formula & space group & case & functional & remark & result \\
\hline
ordered Rb$_{0.5}$K$_{0.5}$ZnP & P$\bar{3}$m1 & - & r²SCAN & doubtful & average electron effective mass 0.19 m_e \\
TaRuCo & P6$_{3}$/mmc & at a pressure of 9 GPa & GGA-PBEsol & - & electronic DOS in a window of about ±0.2 eV centered on the Fermi energy 0.645 states/eV per atom \\
Zr2CuPdAl2 & C2/m & - & SevenNet-l3i5 (machine-learned potential) & - & frequency of the highest optical mode at Γ in the computed cell 419.3 1/cm; energy relative to the composition-weighted average of ZrCuAl and ZrPdAl in their Imma forms -9.643 meV per atom \\
Lu$_{2}$SiSe & R$\bar{3}$m & - & HSE & - & calculated band gap E$_{g}$ 0.00 eV \\
Ga$_{3}$P$_{2}$As & Pmn2$_{1}$ & - & SOGGA11-X & - & calculated minimum direct band gap 3.847 eV \\
RbInO$_{2}$ & R$\bar{3}$m & +3% strain along the [0001] axis, no transverse cell relaxation & SevenNet-0 (machine-learned potential) & - & energy relative to the unstrained structure 6.260 meV per atom; uniaxial stress (tension positive) 4.047 GPa \\
AgCu & Pm-3m & - & GGA-PBEsol & without LO-TO splitting & highest optical phonon frequency at Γ 200 1/cm \\
Ag$_{2}$ZnPbS$_{4}$ & I$\bar{4}$ & - & r²SCAN & - & heat of formation -0.39 eV/atom \\
ordered In$_{0.25}$Al$_{0.75}$As$_{0.25}$P$_{0.25}$Sb$_{0.5}$ & Cm & - & GGA-PBEsol & - & compression modulus 60 GPa \\
TiInSb & P4/nmm & - & r²SCAN & - & ρλ along the c-axis 13.13 10⁻¹⁶ Ω m² \\
ordered GaP$_{0.6}$Sb$_{0.4}$ & R3m & (11$\bar{2}$0) in-plane biaxial strain of +3%, no out-of-plane cell relaxation & HISS & - & calculated minimum direct band gap 0.291 eV; energy relative to the unstrained structure 24.42 meV per atom; direction-averaged in-plane stress σ$_{ip}$ (positive for tension) 5.257 GPa \\
ordered PdGe$_{0.5}$Si$_{0.5}$ & P4mm & - & DFT-LDA & doubtful & average Fermi velocity 7.155 10⁵ m/s \\